* Zr3S5Te in P31m: rVV10 calculated band gap 0.57 eV
* monoclinic ordered Fr2Se0.5S2.5 in Cm: HSE06 calculated band gap 2.25 eV